DFT results

We ran hybrid DFT (HSE06) on BaPrAlO4 [Fmm2] and found that its largest spin moment on one atom is 1.896 μB.